First-principles data

When a neutral Sn-on-Se antisite in TiSnS3Se (Ima2) (24-atom cell, from the pure elements) is calculated with PBE, the defect formation energy is 0.3 eV.
When a neutral Sb-on-Se antisite (site 2 of 4) in Bi3Sb3Se4S2 (P3m1) (36-atom cell, from the pure elements) is calculated with rev-vdW-DF2, the defect formation energy is 1.1 eV.
We ran r²SCAN on a neutral O monovacancy (site 3 of 4) in phoenicochroite (CrPb2O5) (32-atom cell, chemical potentials of the pure elements) and found that its defect formation energy is 3.1 eV.
We ran LDA on a neutral Ge-on-C antisite defect in Si2CGe (P3m1) (36-atom cell, chemical potentials of the pure elements) (remark: doubtful: it includes the strain energy of another functional's geometry) and found that its defect formation energy is -1.4 eV.
When a neutral Ag monovacancy in NaAg2 (Fd-3m) (24-atom supercell, Ag-rich conditions) is calculated with PBE, the defect formation energy is 0.7 eV.
We ran PET-OMat-S (machine-learned potential) on a neutral Si monovacancy (next to 4 Ge, 5 Mo and 1 Si) in WMo3Ge4Si4 (P4mm) (24-atom cell, chemical potentials of the pure elements) and found that its defect formation energy is 1.9 eV.
When a neutral Fe-on-Ru antisite defect in RuFeS4 (P2/m) (+1.5% biaxial strain in the (010) plane of the ordered structure, 24-atom supercell, referenced to the pure elements) is calculated with PBE (remark: doubtful: it includes the strain energy of another functional's geometry), the defect formation energy is 0.0 eV.
We ran r²SCAN+D3(BJ) on a neutral S monovacancy in In3GaSe3S (P3m1) (32-atom cell, chemical potentials of the pure elements) and found that its defect formation energy is 2.9 eV.
When a neutral O interstitial in trigonal Te (P3121) (27-atom cell, from the pure elements) is calculated with PBE+D3(BJ) (remark: doubtful), the defect formation energy is -0.7 eV.
When a neutral Se monovacancy (site 3 of 3) in a sheet of WSSe (27-atom cell, chemical potentials of the pure elements) is calculated with PET-OMat-S (machine-learned potential), the defect formation energy is 2.7 eV.
We ran PET-MAD-S 1.6+D3(BJ) (machine-learned potential) on a neutral Ga monovacancy (site 4 of 7) in Ga7As3Sb4 (P1) (28-atom cell, chemical potentials of the pure elements) and found that its defect formation energy is 2.4 eV.
We ran PBEsol on a neutral Co monovacancy (next to 8 Co and 4 Pt) in FeCo6Pt (P4/mmm) (32-atom cell, chemical potentials of the pure elements) and found that its defect formation energy is 1.5 eV.
When neutral Cu in an interstitial position in InGa2Al2N5 (R3m) (30-atom cell, chemical potentials of the pure elements) is calculated with LAK (remark: doubtful: it includes the strain energy of another functional's geometry), the defect formation energy is 5.4 eV.
We ran LDA on a neutral Al-on-Ga antisite defect in GaAlO3 (R3c) (40-atom cell, chemical potentials of the pure elements) (remark: doubtful: it includes the strain energy of another functional's geometry) and found that its defect formation energy is -3.0 eV.
We ran LDA on a neutral Al monovacancy (site 2 of 2) in Al2B3N5 (R3m) (40-atom cell, chemical potentials of the pure elements) (remark: doubtful: it includes the strain energy of another functional's geometry) and found that its defect formation energy is 7.9 eV.
When a neutral Ga monovacancy (site 2 of 2) in AlGaP2 (P3m1) (32-atom cell, chemical potentials of the pure elements) is calculated with MACE-MPA-0 (machine-learned potential), the defect formation energy is 3.1 eV.
We ran r²SCAN on a neutral Hf vacancy in Hf2CO (R-3m) (28-atom cell, from the pure elements) and found that its defect formation energy is 1.8 eV.
We ran PBE+D3(BJ) on a neutral W monovacancy (site 3 of 3) in W2S3Te (Imm2) (24-atom cell, chemical potentials of the pure elements) and found that its defect formation energy is 6.1 eV.
When a neutral Hf monovacancy in HfZr3N4 (C2/m) (32-atom cell, chemical potentials of the pure elements) is calculated with PBEsol, the defect formation energy is 3.0 eV.
When a neutral Ag monovacancy in KAgTe (P4/nmm) (24-atom cell, chemical potentials of the pure elements) is calculated with PBEsol, the defect formation energy is 0.4 eV.
When neutral H in an interstitial position in spinel magnesium gallate (28-atom cell, chemical potentials of the pure elements) is calculated with LDA, the defect formation energy is 2.7 eV.
When a neutral Ga monovacancy (site 2 of 3) in Ga3AlP3As (R3m) (32-atom cell, chemical potentials of the pure elements) is calculated with SevenNet-l3i5 (machine-learned potential), the defect formation energy is 2.3 eV.
We ran PET-OMat-S (machine-learned potential) on a neutral Sn monovacancy in alpha-tin monoxide (32-atom supercell, Sn-rich conditions) (remark: doubtful: it includes the strain energy of another functional's geometry) and found that its defect formation energy is 2.2 eV.
When a neutral As monovacancy in In3P2As (I-4m2) (30-atom cell, chemical potentials of the pure elements) is calculated with r²SCAN (remark: doubtful: it includes the strain energy of another functional's geometry), the defect formation energy is 3.2 eV.
We ran PBEsol on a neutral N interstitial in HfTaN2 (P-6m2) (36-atom cell, from the pure elements) (remark: doubtful: two programs disagree under PBEsol) and found that its defect formation energy is 3.5 eV.
When a neutral Nb monovacancy (site 2 of 3) in TaNbP2 (Cm) (36-atom cell, chemical potentials of the pure elements) is calculated with MACE-MPA-0 (machine-learned potential), the defect formation energy is 3.0 eV.
When a neutral Ge vacancy in GeFe2O4 (Fd-3m) (28-atom cell, from the pure elements) is calculated with PBEsol (remark: doubtful), the defect formation energy is 3.1 eV.
We ran PBE on a neutral W monovacancy in tungsten trioxide (WO3) (P4/mmm) (32-atom supercell at -0.5% equibiaxial strain parallel to (001), W-rich growth conditions) (remark: doubtful: it includes the strain energy of another functional's geometry) and found that its defect formation energy is 16.4 eV.
We ran r²SCAN+D3(BJ)-ATM on a neutral Se interstitial in γ-gallium selenide (64-atom supercell at +2% equibiaxial strain parallel to (0001), Se-rich growth conditions) (remark: doubtful: it includes the strain energy of another functional's geometry) and found that its defect formation energy is 0.9 eV.
We ran MACE-MPA-0 (machine-learned potential) on a neutral Na-on-As antisite in NaFeAs (P4/nmm) (24-atom cell, from the pure elements) and found that its defect formation energy is 3.4 eV.
We ran PBE on a neutral Nb monovacancy in niobium phosphide (NbP) (I41md) (36-atom supercell, P-rich conditions) (remark: doubtful: it includes the strain energy of another functional's geometry) and found that its defect formation energy is 2.3 eV.
When a neutral F interstitial in rhombohedral aluminum fluoride (32-atom supercell, Al-rich conditions) is calculated with PBE, the defect formation energy is 6.5 eV.